DFT results

BaPdHf7O16 [P1], (1-20) surface by DFT (r2SCAN) (remark: may be polar) => surface energy 0.96 J m-2
Pt$_{2}$Tl$_{3}$ [R-3c], (11-20) slab by DFT (r2SCAN) => surface energy 0.59 J m-2